{"formula": "Ag2CuSnS4", "sg": "Fmm2", "xc": "optB86b-vdW", "computed band gap [eV]": 0.00}
{"formula": "Sc2MnIr2Sn", "sg": "P-3m1, no. 164", "xc": "AM05", "net magnetic moment [μB/atom]": 0.65}
{"formula": "hafnium tritelluride", "sg": "P2_1/m, no. 11", "xc": "r2SCAN+D3(BJ)-ATM", "formation energy [eV/atom]": -0.73}
{"formula": "Al4S4TeSe", "sg": "Cm, no. 8", "xc": "HLE17", "computed band gap [eV]": 1.56}
{"formula": "CaIr2As2", "sg": "I4/mmm, no. 139", "xc": "r²SCAN", "density of states within about 0.2 eV of the Fermi level [states/eV per atom]": 0.368}
{"formula": "Hf3MnP4", "sg": "P3m1, no. 156", "xc": "SevenNet-l3i5 (machine-learned potential)", "bulk modulus [GPa]": 159}
{"formula": "NaGaSiO4", "sg": "I-4", "xc": "PBEsol", "long-wavelength refractive index (mean over directions)": 1.628, "birefringence (extraordinary less ordinary index)": 0.020}
{"formula": "BaRhAsO6", "sg": "P312, no. 149", "xc": "HSE06", "formation energy [eV/atom]": -1.48}